rhombohedral Ni4BaAs2 in R-3m by r2SCAN => elastic modulus c11 194 GPa, elastic modulus c12 96.0 GPa, elastic modulus c13 59.4 GPa, elastic modulus c33 166 GPa, elastic modulus c44 45.3 GPa, elastic modulus c14 44.9 GPa
Hf3Rh2Ir in P-3m1 by r2SCAN => elastic modulus c11 261 GPa, elastic modulus c12 177 GPa, elastic modulus c13 155 GPa, elastic modulus c33 272 GPa, elastic modulus c44 18.7 GPa, elastic modulus c14 26.8 GPa
tetragonal In4AuTi5 in P4/mmm by r2SCAN => elastic modulus c11 187 GPa, elastic modulus c12 58.8 GPa, elastic modulus c13 72.1 GPa, elastic modulus c33 172 GPa, elastic modulus c44 83.8 GPa, elastic modulus c66 44.2 GPa
monoclinic InPtF6 in C2/m by r²SCAN+rVV10 (remark: elastically unstable) => elastic modulus c44 3.8 GPa, elastic modulus c55 85.7 GPa, elastic modulus c66 4.2 GPa, elastic modulus c15 -38.0 GPa, elastic modulus c25 11.0 GPa, elastic modulus c35 11.7 GPa
monoclinic Ga2Co4La2Ca in C2/m by r2SCAN => elastic modulus c46 2.5 GPa
K4CuV5O15Cl in P4 by r2SCAN => elastic modulus c16 -2.3 GPa
SrCa6Rh in C2/c by r2SCAN => elastic modulus c11 35.2 GPa, elastic modulus c12 7.0 GPa, elastic modulus c13 9.6 GPa, elastic modulus c22 32.5 GPa, elastic modulus c23 10.4 GPa, elastic modulus c33 30.6 GPa
Nb3Se5 in P1 by r2SCAN => elastic modulus c45 -1.0 GPa, elastic modulus c46 -0.5 GPa, elastic modulus c56 5.4 GPa
monoclinic AsSe2 in C2/m by r²SCAN+rVV10 => elastic modulus c11 95.1 GPa, elastic modulus c12 31.6 GPa, elastic modulus c13 20.7 GPa, elastic modulus c22 86.4 GPa, elastic modulus c23 10.3 GPa, elastic modulus c33 25.7 GPa
tetragonal Al2SbSe4 in P4/nnc by r²SCAN+rVV10 => elastic modulus c11 53.6 GPa, elastic modulus c12 2.3 GPa, elastic modulus c13 12.3 GPa, elastic modulus c33 95.0 GPa, elastic modulus c44 21.5 GPa, elastic modulus c66 15.1 GPa
cubic Co4TiY in F-43m by r2SCAN => elastic modulus c11 165 GPa, elastic modulus c12 123 GPa, elastic modulus c44 64.6 GPa
Y2MnTe4 in Fd-3m by r²SCAN+rVV10 => elastic modulus c11 60.8 GPa, elastic modulus c12 39.4 GPa, elastic modulus c44 18.8 GPa